Computed values

Formula & Symmetry & Functional & Formation energy [eV atom⁻¹] \\
\hline
MnNaO2 & Cmmm & r²SCAN & -2.04 \\
Gd3Mg8Bi8 & R-3m & r2SCAN+rVV10 & -0.54 \\
Cu2U2As3O & P4/nmm & r2SCAN+rVV10 & -1.24 \\
LiFe3CoSi5 & Cm & r²SCAN & -0.18 \\
NiN2H6Cl2 & C2/m & r2SCAN+rVV10 & -0.68 \\
EuBO3 & P212121 & r²SCAN & -2.95 \\
AlTbS3 & R3m & r2SCAN+rVV10 & -1.75 \\
LaIrIn & P-62m & PBE & -0.66 \\
VOs2TlO8 & C2 & r²SCAN & -1.49 \\
SrBaSb & I4/mmm & r2SCAN+rVV10 & -1.12 \\
In2AgLiSe4 & P2221 & r2SCAN+rVV10 & -0.76 \\
LaLiTe2 & Pnma & PBE & -1.35 \\
ZnCsPO4 & Pna21 & r²SCAN & -2.31 \\
Ni4MnY & F-43m & r²SCAN & -0.32 \\
RbSiF5 & Pna21 & r²SCAN & -3.40 \\
Fe5Cu3O9 & P31m & r²SCAN & -1.27 \\
AuCsI3 & C2/m & HSEsol & -0.75 \\
LaOsSi3 & I4mm & PBE & -0.64 \\
YCdC2O6 & R-3 & r²SCAN & -1.90 \\
CoSrO3 & I4/mmm & r2SCAN+U & -1.88 \\
Tl3Lu & I4/mmm & r²SCAN & -0.12 \\
ZrMnTe3 & R-3 & r2SCAN+rVV10 & -0.79 \\
Sc2IrCu & Fm-3m & r²SCAN & -0.74 \\
Ni2Cs3O5 & Cm & r2SCAN+rVV10 & -1.22 \\